crystal; symmetry; method; highest Γ-point phonon frequency of the simulation cell [cm-1]
CaHgAs; No. 2; PET-MAD-S 1.6+D3(BJ) (machine-learned potential); 201.8